DFT results

Crystal, Symmetry, System, Theory, Theoretical band gap [eV], observed
Ba4Sn3O10, I4/mmm, -, DD-r2SCANH+SOC, 4.2, -
BaAu2SiTe3Se, P1, -0.8% uniaxial strain along [100], HSE, 1.4, -
Ag2ZnGeSe4, I-4, -, HSE, 1.3, -
WPd2, Immm, +2% biaxial strain in the (001) plane, HSE, 0.0, -
CdHgSeTe, I212121, -, r2SCANh, 0.6, -
MgRh2Si, P4/mmm, -, GGA-PBEsol, 0.0, -
Mg3V2O8, Cmce, +0.5% biaxial strain in the (100) plane, GGA-PBEsol, 3.3, "unstrained Mg3V2O8 (Cmce): optical gap 3.85 eV (fundamental absorption boundary, optical absorption)"
ZrFe4Au, F-43m, "-1.5% biaxial strain in the (001) plane, other dimensions held", HISS, 0.0, -